DFT results

* RbLiHgTe (F4̄3m): r²SCAN hole mass (harmonic mean over directions) 0.594 m_e
* ordered GaP₀.₅As₀.₂₅Sb₀.₂₅ (P4̄m2): r²SCAN hole mass (harmonic mean over directions) 0.153 m_e, shear modulus (Hill average) 46.95 GPa, Young's modulus (Hill average) 116.0 GPa, elastic constant C11 144.0 GPa, elastic constant C12 24.05 GPa